{"formula": "single nitrogen solute atom on a substitutional site 4.4 Å below the (10-11) surface of ruthenium", "case": "N relaxes off the site", "xc": "rev-vdW-DF2", "N z-coordinate relative to the top atoms of the clean slab (positive towards vacuum) [Å]": -4.15, "N offset from the lattice site [Å]": 1.74, "shortest N–Ru distance [Å]": 1.97, "q_Bader(N) [e]": -0.95, "max. host atom displacement [Å]": 0.13}
{"formula": "scission of surface-bound WO(OH) into surface-bound WO and OH on W(110)", "xc": "r2SCAN+rVV10//rev-vdW-DF2", "remark": "the same calculation in rev-vdW-DF2 missed its lab check", "activation energy (Ea) relative to the adsorbed reactant state [eV]": 1.20}
{"formula": "nitrided SiO₂ on the (0001) and (000-1) faces of 4H-SiC", "case": "Si atom (bonded to 1 H at 1.74 Å and 4 C at 1.90 to 2.00 Å; bonded to the added H; 3.1 Å into the 4H-SiC from the interface at the Si face (0001) of 4H-SiC) at interstitial H (charge -1; 2.5 Å into the 4H-SiC from the interface at the Si face (0001) of 4H-SiC) in a stack", "xc": "PBEsol ΔSCF on HSE06 geometries", "remark": "atoms' shifts narrowly missed their lab check; one small model of the interface; the frozen core made Si's shifts 12% too large in test molecules", "Si 2p core-level shift relative to the mean binding energy inside defect-free 4H-SiC [eV]": -0.38, "Si 2p core-level shift in the initial-state approximation, relative to the average for atoms inside the 4H-SiC in the absence of the defect [eV]": -0.30, "core-hole screening component of the silicon 2p XPS shift from the mean peak position inside the 4H-SiC without the defect [eV]": -0.08}
{"formula": "palladium boride Pd₂B", "sg": "Pnnm", "case": "r2SCAN structure, axes c < a < b", "xc": "HSE06 + Boltzmann transport with a constant mean free path", "remark": "the same calculation in r2SCAN missed its lab check; so anisotropic that a polycrystal's value can lie far from the mean", "ordinary RH at 295 K (H ∥ a, low-field limit, negative if electron-like) [×10⁻¹⁰ m³/C]": 2.34, "weak-field ordinary Hall coefficient at 295 K with the magnetic field along the b axis [×10⁻¹⁰ m³/C]": -0.130, "low-field ordinary Hall coefficient RH at 295 K for B ∥ c [×10⁻¹⁰ m³/C]": 0.808, "directionally averaged low-field Hall coefficient R0 at T = 295 K [×10⁻¹⁰ m³/C]": 1.00}
{"formula": "the C11b WSi2(110) / 2.8 O atoms per nm² / C11b WSi2(110) junction", "case": "listed from the bottom up, close-packed rows parallel", "xc": "PBEsol + Landauer transport", "remark": "the same calculation in r2SCAN missed its lab check on sharp joins of pure metals; an idealized interface; sensitive to the cell, as the crystal has few channels; a lower structure may exist", "resistance–area product (RA) [fΩ m²]": 11.5, "mean electron reflectivity [%]": 61.2, "Landauer–Büttiker conductance per unit area [×10¹⁵ S/m²]": 0.05335}
{"formula": "Se substituting for Te in free-standing monolayer 2H-MoTe₂", "xc": "rev-vdW-DF2", "remark": "not checked against measurements", "neutral-defect formation energy with μ_Se and μ_Te from solid Se and solid Te [eV]": -0.60}
{"formula": "TiF₃ on the Si-terminated C49-TiSi₂(021) surface (a < c < b)", "xc": "r2SCAN+rVV10//rev-vdW-DF2", "remark": "the same calculation in rev-vdW-DF2 missed its lab check; the surface itself rearranges", "ΔE_ads (negative for stable adsorption) [eV]": -2.58, "energy of formation from Ti(s), HF(g) and H₂(g) [eV]": -6.05}
{"formula": "IrH(PF₃)₄/O₂ thermal ALD process for Ir on Ir(111)", "case": "doses: 10 Pa for 2 s then 100 Pa for 10 s, with 5 s purges", "xc": "a mean-field microkinetic model on optB88-vdW//rev-vdW-DF2 (worse than guessing on published processes)", "remark": "this model missed its lab check; near this end, the outcome rests on a by-product's vapour pressure, which is very unsure", "T_max of the ALD window (temperature scan from 50 to 400 °C) [°C]": 375}